{"compound": "C3H4KN3OS3", "space_group": "P-1", "system": "(101) surface, ending in NS3 over C3H3N", "method": "r2SCAN+rVV10", "surface energy [J/m²]": 0.18}
{"compound": "Bi2Cu5B4O14(111)", "space_group": "P-1, no. 2", "system": "outermost layer O, subsurface Bi", "method": "r2SCAN", "surface energy [J/m²]": 0.33}
{"compound": "KTi5Se8(100)", "space_group": "C2/m, no. 12", "system": "outermost layer Se, subsurface Ti", "method": "r2SCAN", "surface energy [J/m²]": 0.65}
{"compound": "Rh5Ge3(010)", "space_group": "Pbam, no. 55", "system": "outermost layer half a plane of RhGe, subsurface Rh", "method": "r2SCAN", "surface energy [J/m²]": 1.74}
{"compound": "Ta6MoIr(114)", "space_group": "I4/mmm, no. 139", "system": "outermost layer Ta6MoIr, subsurface Ta6MoIr", "method": "r2SCAN", "surface energy [J/m²]": 2.82}
{"compound": "SrGd2O4(100)", "space_group": "Pnma, no. 62", "system": "outermost layer half a plane of Sr, subsurface O, O and Gd", "method": "r2SCAN", "surface energy [J/m²]": 1.08}
{"compound": "LaZnSbS(10-11)", "space_group": "R-3m, no. 166", "system": "outermost layer Sb, subsurface Zn", "method": "r2SCAN+rVV10", "surface energy [J/m²]": 0.78}
{"compound": "LaCO(001)", "space_group": "C2/m, no. 12", "system": "outermost layer O, subsurface La", "method": "r2SCAN", "surface energy [J/m²]": 0.91}
{"compound": "arsenopyrite-type RuSbTe(100)", "space_group": "P2_1/c, no. 14", "system": "outermost layer Te, subsurface Ru", "method": "r2SCAN", "surface energy [J/m²]": 0.94}
{"compound": "ErMn2Si2(001)", "space_group": "I4/mmm, no. 139", "system": "outermost layer half a plane of Er, subsurface Si", "method": "r2SCAN", "surface energy [J/m²]": 2.04}
{"compound": "HfTiP(10-10)", "space_group": "P-62m, no. 189", "system": "outermost layer Hf, subsurface P", "method": "r2SCAN", "surface energy [J/m²]": 1.95}
{"compound": "ZrMoO5(100)", "space_group": "C2/c, no. 15", "system": "outermost layer O, subsurface O and ZrMoO", "method": "r2SCAN", "surface energy [J/m²]": 0.50}
{"compound": "Ba3Al10GeO20", "space_group": "C2/m", "system": "(010) surface, ending in 2 O over 2 Al", "method": "r2SCAN", "surface energy [J/m²]": 2.29}
{"compound": "CuZn(OH)3Cl(10-1)", "space_group": "P2_1/m, no. 11", "system": "outermost layer Zn, subsurface Cl", "method": "r2SCAN+rVV10", "surface energy [J/m²]": 0.56}
{"compound": "ZrMnSi(001)", "space_group": "Pnma, no. 62", "system": "outermost layer Zr, subsurface Si", "method": "r2SCAN", "surface energy [J/m²]": 2.33}
{"compound": "MgZr3PdPt2In2(010)", "space_group": "Amm2, no. 38", "system": "outermost layer Zr, subsurface Pt", "method": "r2SCAN", "surface energy [J/m²]": 1.73}